otherwise H-terminated diamond (110) surface, reaction BH3(g) → BH2* + H* (dissociative adsorption) at two bonded surface atoms (bare C and bare C), 1.07 nm² surface cell; r2SCAN+rVV10; Bader atomic charge Q(B) of the reacting atom in the transition-state structure: 1.82 e; Bader atomic charge Q(H) of the reacting atom in the transition-state structure: -0.51 e